DFT results

LiHgAsO4 (space group I-4)
functional: HSE06
computed energy gap: 3.4 eV

rhombohedral InAsTe3 (space group R3m, No. 160)
functional: HSE06
computed energy gap: 0.6 eV